Calculated properties

Compound; Space group; System; Functional; Calculated band gap [eV]; expt.
GeSi2N4; Pm; -; revPBE; 3.6; -
B2NP; P3m1; -; DFT-LDA; 0.2; -
VNbO4; Cmmm; +2% biaxial strain in the (100) plane, other dimensions held; GGA-PBE; 0.0; -
TiPtSi; F-43m; P = 16 GPa; DFT-LDA; 0.9; -
HfZrSe3Te; P3m1; (0001) biaxial strain, ε_∥ = +1%, ε_⊥ = 0; r²SCAN+rVV10; 0.0; -
wurtzite boron nitride; -; (0001)-plane biaxial strain: +2.4%; PBE+D4; 5.4; unstrained BN (phase not stated): band gap 6.0 eV
Al8P3As5; P2; -; LAK; 2.1; -
cobalt(II) chloride; -; 2D form; HSE06 hybrid DFT; 4.2; -